Computed values

Compound  Case  Theory  Remark  pre-reaction coadsorption energy of the two molecules (negative values indicate binding) [eV]
α-quartz SiO2(0001) with 9.7 geminal silanols per nm²  etch step (*O)SiCl3 + HCl(g) + H2O(g) → *OH + H2O(g) + SiCl4(g) (HCl breaking the last Si-O back bond, with H2O as the proton's relay; once the site has reacted with 1 HCl), 1.44 nm² cell  RPBE//r2SCAN+rVV10  not checked against measurements; a lower adsorbed state, with the proton already passed, may exist  -0.42